hexagonal WC (P-6m2), freestanding 1.75 nm thick membrane with (11-20) surface orientation, made, 12-atomic-layer-thick film / RPBE on rescaled r2SCAN geometries (remark: functionals differ widely on its moments; another spin state competes) / density of states at the Fermi level 0.258 states/(eV atom)
the gas-phase dissociative ionization e⁻ + SnF2I → SnF2⁺ + I + 2 e⁻ / CCSD(T)//ωB97X-D3(BJ) (remark: not checked against measurements) / thermochemical threshold energy at 0 K 11.60 eV
the gas-phase reaction cyclo[C(CH2CH3)CH2CH2CH2CH2CH] → cyclo[C(CH2CH3)CHCH2CH2CHCH] + H2 / CCSD(T)//PBE0-D3(BJ) (remark: the same calculation in ωB97M-V missed its lab check on main-group barriers) / activation enthalpy at 298 K (one step) 260.3 kJ/mol
a-In–Ga–Zn–O with cation ratio In:Ga:Zn = 1:1:2, Ga atom (neighbours O at 1.88, 1.89, 1.91 and 2.00 Å; nearest metal Zn at 2.77 Å; 1.77 Å from the defect) with the most spin in its sphere at an O vacancy (charge +1; the missing O was bonded to 2 In and 1 Ga; nearest metals Ga at 1.8 Å, In at 2.2 Å, In at 2.2 Å, Ga at 3.3 Å and Ga at 3.5 Å) / HSE06 on r2SCAN geometries (remark: not checked against measurements; a learned potential made the glass; it may ionize in a larger cell; this method's Ga and In couplings were 30 to 70% too small in two measured radicals; the isotropic part lacks core polarization; this form is never the stable one in HSE06) / isotropic ⁶⁹Ga hyperfine coupling 743 MHz / principal ⁶⁹Ga hyperfine value (smallest in size) 706 MHz / principal ⁶⁹Ga hyperfine value (middle in size) 708 MHz / principal ⁶⁹Ga hyperfine value (largest in size) 814 MHz